Calculated properties

According to DFT (r2SCAN), orthorhombic CuCrVS₄ (space group Imma) has a maximum local moment m_max of 2.74 Bohr magnetons, a μ_0M of 0.39 T, a spin polarization ratio at the Fermi energy (absolute value) of 81 % and an energetic preference for ferromagnetism over the lowest-lying alternative ordering of 26 meV per magnetic atom. At the DFT (r2SCAN) level, triclinic NbSi₇O₁₆ (space group P1) (remark: the magnetic order is undecided) shows a maximum local moment m_max of 0.39 Bohr magnetons, a μ_0M of 0.03 T and an energetic preference for ferromagnetism over the lowest-lying alternative ordering of 0.0 meV per magnetic atom.